{"compound": "Pbcn Hf₀.₅Zr₀.₅O₂ (100) slab in vacuum (6 cation layers)", "system": "Miller indices referred to a 4.9 × 5.7 × 5.2 Å cell, alternating Hf and Zr planes, 2 H₂O adsorbed per 30 Å² cell on each surface", "method": "HSE06 on r2SCAN+rVV10 geometries", "remark": "not checked against measurements; sensitive to the arrangement of H; the k-mesh can miss a band edge", "electron affinity (EA) based on the bulk conduction band edge, averaged over the top and bottom surfaces [eV]": 2.00}